{"compound": "PbSc₂Te₄ (lead scandium telluride)", "space_group": "Pnma, orthorhombic", "method": "r2SCAN+rVV10", "E_form [eV/atom]": -1.14}
{"compound": "AgInGeSe₄", "space_group": "I-4, tetragonal", "method": "r2SCAN+rVV10", "magnetic moment [μB/atom]": 0.00}
{"compound": "TlIn2GaTe4", "space_group": "I222", "system": "(011) surface", "method": "r2SCAN+rVV10", "remark": "perhaps lowered by a distortion", "surface energy per unit area [J/m2]": 0.29}
{"compound": "thortveitite (Sc2Si2O7)", "space_group": "C2/m", "system": "gap: HSE06, wavelength: 589, thickness: 500", "method": "r2SCAN with independent particles and HSE06's gap", "variation of the optical absorption onset with polarisation [eV]": 0.27, "α at λ = 589 nm [per μm]": 0.00, "maximum theoretical power conversion efficiency (PCE) of a solar absorber layer 500 nm thick [%]": 0.0, "ion-clamped dielectric constant within the independent-particle approximation (IPA)": 3.09, "constringence": 56.0}